Zr5Ge2Sb [Fmmm, orthorhombic], Sb_Ge^{0} defect, relative to the pure elements, supercell of 32 atoms
functional: GGA-PBEsol
formation energy E_f: 0.47 eV

SnGe6Se3Te4 [Cm], neutral H interstitial, 56-atom cell, from the pure elements
functional: GGA-PBEsol
remark: doubtful: this method may have relaxed the cell to another structure than the given one
formation energy E_f: 1.24 eV

AgSnF6 [P-1, triclinic], Vac_F^{0} defect (site 3 of 3), relative to the pure elements, supercell of 32 atoms
functional: r²SCAN
formation energy E_f: 1.94 eV

Rb5AgSb2 [R-3m, rhombohedral], Vac_Ag^{0} defect, relative to the pure elements, supercell of 32 atoms
functional: HSE
remark: doubtful: it includes the strain energy of another functional's geometry
formation energy E_f: 1.27 eV